First-principles data

Within LAK on r2SCAN geometries, an O atom (bonded to 2 In and 1 Zn at 1.95 to 2.21 Å) in low-density non-crystalline InGaZnO4 (mass density 5.53 g/cm³) (no defects, quench #7) (remark: such values missed their lab check; a learned potential made the glass) is found to have a ¹⁷O quadrupole coupling constant (C_Q) of 3.83 MHz.